Computed values

low-density a-InGaZnO₄ model with ρ = 4.75 g·cm⁻³, O atom (bonded to 1 Ga and 2 Zn at 1.83 to 1.99 Å), defect-free, quenched sample 8 / r2SCAN with semicore states (remark: such values missed their lab check; a learned potential made the glass; the sign means little, as η is near 1) / quadrupole coupling C_Q of ¹⁷O 5.00 MHz